Formula; Space group; System; Theory; Remark; Result
amorphous InGaZnO₄ generated with a cooling rate of 3 K/ps; -; "O atom (bonded to 2 In and 1 Ga; 2.75 Å from the defect) at interstitial H (charge +1; as a hydroxyl; nearest metals Zn at 2.4 Å, Zn at 2.4 Å, In at 2.5 Å, Ga at 2.6 Å and Ga at 2.9 Å)"; r2SCAN; "such values missed their lab check; a learned potential made the glass; includes a lasting rearrangement of the glass"; "¹⁷O NMR quadrupolar coupling parameter C_Q 4.89 MHz; EFG asymmetry parameter η 0.19"
unpassivated clean GaP(110) surface; -; "reaction Mg(C5H5)2(g) → MgC5H5* + C5H5* (dissociative adsorption; MgC5H5 goes to the P atom and C5H5 to the Ga atom) at two bonded surface atoms (bare Ga and bare P), cell cross-section 1.25 nm² parallel to the surface"; HSE06-D3(BJ)//r2SCAN+rVV10; not checked against measurements; "ΔE_ads before reaction (negative if bound) -1.51 eV; energy of reaction, from isolated reactants to product -1.03 eV"
polar orthorhombic (Pca21) Hf0.5Zr0.5O2 with Gd on 6.25% of the cation sites, Sc on 6.25% of the cation sites and compensating vacancies on 3.12% of the O sites; -; stress-free, one quasi-random Hf14Zr14Gd2Sc2O62 cell, uniform polarization reversal with oxygen crossing the cation planes, through Pbcm; PBEsol; "the same calculation in r2SCAN+rVV10 missed its lab check; the polar phase is strongly distorted; real films switch at far lower fields"; "intrinsic coercive field from max. dE/dP along the path, forward switching 19.4 MV/cm; intrinsic coercive field from the maximum slope of the switching path, backward 22.9 MV/cm"
gaseous HfF2(OH)⁻; -; anion of: difluoro(hydroxo)hafnium; ωB97M-V//ωB97X-D3(BJ); -; spin degeneracy of the electronic ground state 1
a-Si₃N₄ with an areal density of 4.3 per nm² for NH₂ and 4.3 per nm² for NH; -; "tricarbonyl(cycloheptatriene)molybdenum adsorbed on a full inhibitor layer of acetylacetone (enol) (bound by Hacac + NH2* → C5H7O2* + NH3; 3.4 per nm²), less one molecule per cell,, 1.16 nm² surface unit cell, gas-phase pressure of 10 Pa"; transition-state theory on HSE06-D3(BJ)//r2SCAN+rVV10; "not checked against measurements; one patch of a glass that a learned potential made; the slab has a lower form; with estimated vibrations"; common logarithm of the fraction of sites occupied by the intact molecule at equilibrium at 250 °C, disregarding reactions -8.1
TiSi₂; Fddd, No. 70; structure type C54, axis convention c > a > b, tensile axis [001], other σij = 0; r2SCAN; -; "separation of the titanium–silicon neighbours most extended by the load at 0% applied tensile strain 2.545 Å; separation of the titanium–silicon neighbours most extended by the load at 1% applied tensile strain 2.562 Å; separation of the titanium–silicon neighbours most extended by the load at 2.5% applied tensile strain 2.589 Å; separation of the titanium–silicon neighbours most extended by the load at 5% applied tensile strain 2.634 Å; separation of the titanium–silicon neighbours most extended by the load at 7.5% applied tensile strain 2.679 Å"
a-GaZnO (Ga:Zn = 1:2); -; "O atom (of a hydroxyl; neighbours Ga at 1.86 Å (which has 5 O), Zn at 2.17 Å (4 O), Zn at 2.28 Å (4 O); H at 0.993 Å; 0.99 Å from the defect) at interstitial H (charge -1; as a hydroxyl; nearest metals Ga at 2.4 Å, Zn at 2.5 Å, Zn at 2.5 Å, Zn at 2.6 Å and Zn at 3.0 Å)"; HSE06 ΔSCF on r2SCAN geometries; "a learned potential made the glass; it may ionize in a larger cell; metals trap two of the electrons, and in HSE06 such forms are almost never as stable as charge +1; without the cell's charged background, about 0.2 eV higher per unit of positive charge"; oxygen 1s core-level binding energy minus its mean value in the film without defects 0.28 eV
ZnO; -; V_Zn–Cu_Zn pair, charge +1, spin 2, about C1 symmetry, nucleus: Cu with 4 O at 1.82 to 1.94 Å, part of the defect and with the most spin; r2SCAN on HSE06 geometries; "transition-metal guests' couplings missed their lab check; the ground state is unsure; sensitive to the k-mesh; much of the isotropic part may be the PAW potential's error; the orbital term is left out, and may be large"; copper-63 isotropic hyperfine parameter -96.0 MHz
Cu; Fm-3m, No. 225; pair of substitutional silicon (replacing copper) and interstitial oxygen atoms, cell with 108 lattice sites, defect–defect distance 4.02 Å, 1 bridging host atom, O 6-fold coordinated to Cu; r2SCAN; not checked against measurements; pair binding energy (positive when binding is favorable) 0.015 eV
wurtzite GaN; P63mc; Cu on Ga's site, charge +1, spin 3/2, about C3v symmetry, nucleus: Ga with 4 N at 1.94 to 1.95 Å, 5.51 Å from the atom with the most spin, mean of 3 alike; DD-PBE0 on HSE06 geometries; -; "⁶⁹Ga quadrupolar coupling constant CQ -1.53 MHz; net spin within the atom's Voronoi cell -0.001 electrons"
diamond-cubic Ge; Fd-3m; Au on Ge's site, charge -1, no free-carrier scattering, 1e20 defects/cm³; HSE06 (partly with r2SCAN force constants) + T-matrix and Boltzmann transport; "the same calculation in r2SCAN missed its lab check on dopants that give free carriers; rough, as its electronic state depends on the k-points; the force constants are rough"; "relative decrease in lattice thermal conductivity κL at 300 K 65 %; thermal resistivity increment ΔW (300 K) 27 m K/kW"
gas-phase dissociative electron attachment e⁻ + W(tBu)F5 → W(tBu)F4⁻ + F; -; -; ωB97M-V//ωB97X-D3(BJ); not checked against measurements; thermodynamic energy threshold E_thr at 0 K 2.16 eV